## polar orthorhombic (Pca21) ZrO2 with Mg on 3.12% of the cation sites and compensating vacancies on 1.56% of the O sites, (111) film, -3% epitaxial strain, one Zr31MgO63 SQS supercell
r²SCAN+rVV10 results
ECN(Mg): 5.5
mean bond distance of Mg to its bonded neighbours: 2.072 Å
ECN(Zr): 6.7
mean bond distance of Zr to its bonded neighbours: 2.122 Å
ECN(O): 3.4
mean bond distance of O to its bonded neighbours: 2.121 Å

## polar orthorhombic (Pca21) HfO2 with Mg on 3.12% of the cation sites and compensating vacancies on 1.56% of the O sites, (001) film, -3% epitaxial strain, one Hf31MgO63 SQS supercell
r²SCAN+rVV10 results
ECN(Mg): 5.6
mean bond distance of Mg to its bonded neighbours: 2.077 Å
ECN(Hf): 6.7
mean bond distance of Hf to its bonded neighbours: 2.104 Å
ECN(O): 3.4
mean bond distance of O to its bonded neighbours: 2.101 Å